Within PBE+D3(BJ), Nb2Br5Cl3 (Cm) is found to have an enthalpy of formation of -1.2 eV atom⁻¹. Yb4Se3S (Pm-3m) was studied in r2SCAN, where its enthalpy of formation equals -2.3 eV atom⁻¹. HfNbC2 (P4/mmm) was studied in PBE, where its enthalpy of formation equals -0.8 eV atom⁻¹. Zn6S2Se3Te (Pm) was studied in PBEsol, where its enthalpy of formation equals -0.6 eV atom⁻¹. Within PBEsol, Y2LuScO6 (R3) (remark: doubtful: it includes the strain energy of another functional's geometry) is found to have an enthalpy of formation of -3.6 eV atom⁻¹. HfTiS2Se2 (Cm) was studied in PBE+D3(BJ), where its enthalpy of formation equals -1.4 eV atom⁻¹. Within PBE, IrCoSi2 (P2_1) is found to have an enthalpy of formation of -0.6 eV atom⁻¹. In2Ga2SSe3 (Cm) was studied in PBE+rVV10L (remark: doubtful: it includes the strain energy of another functional's geometry), where its enthalpy of formation equals -0.5 eV atom⁻¹. RuCuAl4 (I422) was studied in vdW-DF-C09 (remark: doubtful: it includes the strain energy of another functional's geometry), where its enthalpy of formation equals -0.3 eV atom⁻¹. Within PBEsol, NiHgAl4 (R-3m) is found to have an enthalpy of formation of -0.2 eV atom⁻¹. Mg4In8SbAs3 (Cm) was studied in PET-OMat-S (machine-learned potential), where its enthalpy of formation equals -0.1 eV atom⁻¹. MgCoTi2O6 (R3) was studied in PBE, where its enthalpy of formation equals -2.5 eV atom⁻¹. Mg4SnGeSi2O12 (P1) was studied in PBEsol, where its enthalpy of formation equals -2.5 eV atom⁻¹. BaFeNiAl9 (P-6m2) was studied in PET-OMat-S (machine-learned potential), where its enthalpy of formation equals -0.4 eV atom⁻¹. Within PET-OMAD-S+D3(BJ) (machine-learned potential), luzonite-type In3GaAs4 (P-43m) is found to have an enthalpy of formation of -0.1 eV atom⁻¹. Within PET-MAD-S 1.6 (machine-learned potential), a 2D sheet of GeSb2Se4 (R3m) (layer number N = 1) (remark: doubtful: it includes the strain energy of another functional's geometry) is found to have an enthalpy of formation of -0.2 eV atom⁻¹.